{"compound": "C7H4N4S", "space_group": "P21/c, no. 14", "method": "r2SCAN+rVV10", "energy above hull [meV/atom]": 322, "cohesive energy [eV/atom]": 5.17, "density [g/cm³]": 1.62}
{"compound": "F8RbTc", "space_group": "P4/nmm, no. 129", "method": "r2SCAN", "energy above hull [meV/atom]": 0.0, "cohesive energy [eV/atom]": 3.63, "density [g/cm³]": 3.94}